Interstitial B in Al (Fm-3m, cubic) (under 1 bar each of B2H6 and H2, if no compound forms) was studied in r²SCAN+rVV10 on rescaled r²SCAN geometries (remark: the same calculation in r2SCAN missed its lab check on heats of solution; beyond the dilute limit, so only a formal value), where its log₁₀ c$_{eq}$ (dissolved B atoms per host atom, T = 800 °C) equals -1.1.
gaseous Ti(NEt2) (name: (diethylamido)titanium) was studied in B2GP-PLYP-D3(BJ)//ωB97X-D3(BJ) (remark: not checked against measurements), where its vertical detachment energy of the anion equals 0.72 eV.
the reaction RhH(PF3)4(g) + 2 SiH3Cl(g) → RhSi(s) + 4 PF3(g) + SiCl2(g) + 7/2 H2(g) was studied in r²SCAN+rVV10//rev-vdW-DF2 (remark: this method missed its lab check, putting depositions too far uphill), where its ΔE$_{elec}$ of reaction equals 2.57 eV, its reaction free energy at 200 °C with each gas at 1 bar equals -1.46 eV, its reaction free energy at 300 °C with each gas at 1 bar equals -2.21 eV and its reaction free energy at 400 °C with each gas at 1 bar equals -2.95 eV.
A gain peak (mostly the O-H stretch of hydrogen-bonded OH bonded to Si) in the infrared difference spectrum (after less before, reacting groups only, field normal to the surface, 20 cm-1 line width) of the step O-HfCl3* + H2O → O-HfCl2(OH)* + HCl (earlier: HfCl4 binds at O-H and loses Cl as HCl) on Q³ α-cristobalite SiO$_{2}$(101) surface (4.9 SiOH nm⁻²) (1.6 nm² cell) was studied in r²SCAN+rVV10 (remark: such values missed their lab check in r2SCAN+rVV10; the product may have lower forms), where its harmonic wavenumber equals 3408 1/cm.
Within RPBE//r²SCAN+rVV10, the etch step (*Si)2(*SiH)Si(OH) + HCl(g) → (*Si)2SiCl(OH) + *SiH2 (HCl breaking the Si-Si dimer bond) on silicon (100)-(2×1) whose dimers each hold one OH and one hydrogen, with all OH on the same side of the row (1.18 nm² cell) (remark: not checked against measurements) is found to have an adsorption energy before reaction (negative if bound) of -0.15 eV, a reaction energy with the separated reactants as the zero of energy of -0.21 eV and a ΔE$_{rxn}$ (separated reactants → product, most favourable site found) of -0.28 eV.
Within HSE06 on r²SCAN+rVV10 geometries, polar orthorhombic ZrO$_{2}$ (space group 29) with cation-site Ba at 3.12% and compensating O vacancies on 1.56% of the O sublattice (clamped to the polar phase's (001) plane at -1% biaxial strain, in its own lowest orientation, one quasi-random Zr31BaO63 cell) (remark: not checked against measurements) is found to have a relative energy with respect to the ferroelectric Pca2_1 film of 0.0 meV per formula unit.
Within B2GP-PLYP-D3(BJ)//ωB97X-D3(BJ), the gas-phase dissociative electron attachment e⁻ + iPrNH2 → iPr + NH2⁻ (parent molecule: isopropylamine) (remark: not checked against measurements) is found to have a thermochemical threshold at 0 K of 2.85 eV.
Within detailed balance with unit sticking on RPBE//rev-vdW-DF2, O2 adsorbed on Al/Ir-terminated IrAl(110) (remark: the same calculation in rev-vdW-DF2 missed its lab check on binding energies; some starts fell apart, so it may be short-lived) is found to have a log10 of the desorption rate constant in s⁻¹ at 200 °C of 11.5, a log10 of the desorption rate constant in s⁻¹ at 300 °C of 12.3 and a log10 of the desorption rate constant in s⁻¹ at 400 °C of 12.9.
The reaction Ga(CH3)* + 2 F* → Ga vacancy + GaF2(CH3)(g) at a top Ga atom (originally bonded to 5 F) on GaF$_{3}$(01-12) (5-fold-coordinated site) (2.01 nm² cell) was studied in r²SCAN+rVV10 (remark: not checked against measurements; a state may be metastable), where its desorption energy (E$_{des}$) of the etch product equals 3.73 eV.
Within rev-vdW-DF2, CH$_{3}$OH* + F* → CH$_{3}$O* + HF* on Mo(110) is found to have a stretched O-H bond length in the TS geometry (bond breaking) of 1.91 Å, a H-F separation at the saddle point for the nascent bond of 0.96 Å, a magnitude of the imaginary vibrational wavenumber at the saddle point, slab kept rigid of 284 1/cm, a q$_{ads}$(TS), net Bader charge of -0.71 e and a ZPE correction to E$_{a}$,fwd of -0.07 eV.
(cyclopentadienyl)tris(dimethylamido)hafnium adsorbed on a full inhibitor layer of butylphosphonic acid (bound by BuPO3H2 + OH* → PC4H10O3* + H2O; 3.3 per nm²), less one molecule per cell, on amorphous HfO2 with 6.7 OH per nm² (1.19 nm² cell) was studied in rev-vdW-DF2//r²SCAN+rVV10 (remark: not checked against measurements; one patch of a glass that a learned potential made), where its molecular adsorption energy (negative if bound) equals -1.06 eV.
Zr incorporated on the Ge sublattice in zinc-blende GeSi was studied in DD-RSH-CAM, where its only stable charge state q equals 0.00 e.
Within one-shot HSE06 on r²SCAN+rVV10 orbitals and geometries, a free-standing (001) film of 6 cation layers cut from polar orthorhombic (Pca21) Hf0.5Zr0.5O2 (polar axis c, Hf and Zr in alternate planes, with 1 × (OH⁻ added on the positive face and H⁺ added on the negative face) per 26 Å² cell) (remark: this method missed its lab check; sensitive to the arrangement of H; the k-mesh can miss a band edge) is found to have an E$_{vac}$ − E$_{VBM}$(bulk) at the positive polar surface of 7.60 eV and an ionisation energy from the bulk band edge (polarisation's negative face) of 7.46 eV.
Within B2GP-PLYP-D3(BJ)//ωB97X-D3(BJ), gaseous HfCp2H (name: bis(cyclopentadienyl)hydridohafnium) (remark: not checked against measurements; a ground state's spin is unsure; more diffuse functions might bind the anion more) is found to have an EA (adiabatic) of 0.15 eV and a vertical detachment energy of the anion of 0.20 eV.
Within r²SCAN+rVV10, one Ni atom on free-standing pristine monolayer 1H-WSe2, at 2% biaxial tension (where it lands) (remark: this method missed its lab check) is found to have a magnitude of z relative to the sheet midplane of 0.86 Å.
The etch step *Zr + *OH + HBr(g) → *Zr-Br + H2O(g) (HBr turning OH into H2O; once the site has reacted with 1 HBr) on bare monoclinic ZrO2(-111) (1.33 nm² cell) was studied in rev-vdW-DF2//r²SCAN+rVV10 (remark: not checked against measurements; other bonds change too), where its reaction energy ΔE = E(separated products) − E(separated reactants), best site found equals -0.32 eV.
Decohesion between adjacent (001) planes in Al$_{3}$V (I4/mmm, tetragonal) (D022 structure, cut between atomic planes 2.06 Å apart, with Al outermost on one side and V and Al on the other) was studied in DFT (r2SCAN) (remark: r2SCAN probably overstates the clean faces' magnetism), where its tensile stress across the cleavage plane when rigidly opened by 1.05 Å equals 23.6 GPa, its tensile stress across the cleavage plane when rigidly opened by 1.4 Å equals 17.2 GPa, its tensile stress across the cleavage plane when rigidly opened by 1.9 Å equals 9.31 GPa, its tensile stress across the cleavage plane when rigidly opened by 2.6 Å equals 3.34 GPa and its tensile stress across the cleavage plane when rigidly opened by 3.6 Å equals 0.77 GPa.
Within r²SCAN+rVV10//rev-vdW-DF2, the reaction CH2CHCH* → C2H2* + CH2* on Ni-terminated δ-Ni2Si(100) (axes b < a < c) (remark: not checked against measurements) is found to have a reaction energy at infinite separation of the adsorbed species of 0.50 eV.
Within TASK on r²SCAN+rVV10 geometries, a shorted capacitor of wurtzite AlN (0001) between Mo(110) electrodes (10 cation planes thick, bcc Mo strained to fit the film, abrupt single-domain model) (remark: not checked against measurements) is found to have an out-of-plane internal field E$_{int}$ in the film (positive if parallel to the polarization) of 3.1 MV/cm.
a free-standing (100) film of 6 cation layers cut from rutile (P42/mnm) SnO2 (2×1 cell, with 2 NH3 taken up on each face per 30 Å² cell) was studied in r²SCAN on r²SCAN+rVV10 geometries (remark: not checked against measurements; sensitive to the arrangement of H), where its magnitude of the vacuum potential step across the slab equals 0.00 eV.
The reaction Hf(SCH3)2* + F* + CH3SH(g) → Hf(SCH3)3* + HF(g) at a top Hf atom (originally bonded to 6 F) on (100)-oriented HfF$_{4}$ surface (1.52 nm² cell) was studied in r²SCAN+rVV10 (remark: not checked against measurements; a state may be metastable), where its reaction energy of the ligand uptake step equals 0.87 eV.
AlRu (Pm-3m, cubic) (in uniaxial strain normal to (110), lateral lattice held) was studied in DFT (r2SCAN) (remark: not checked against measurements; run without spin, though a magnetic state lies lower at the highest stress; in r2SCAN an instability sets in before the peak), where its uniaxial-strain ideal strength σ$_{ideal}$ at the first Cauchy stress maximum equals 39.2 GPa, its nominal tensile strain at the stress maximum equals 24 % and its ideal strength σ$_{max}$ normalised to the longitudinal elastic modulus equals 0.101.
HfCl$_{3}$(NH$_{2}$) → HfCl$_{2}$(NH$_{2}$) + Cl (gas phase) was studied in CCSD(T)//ωB97X-D3(BJ) (remark: not checked against measurements), where its bond dissociation energy at 0 K equals 5.24 eV.
an adlayer of CH2CHCHCH2 on Rh(111) (1.01 nm² cell) was studied in RPBE//rev-vdW-DF2 (remark: at best metastable in rev-vdW-DF2; a forced packing, past saturation), where its mean energy of adsorption per adsorbed species at 5.0 nm⁻² (more negative = stronger binding, zero = unbound) equals 0.75 eV.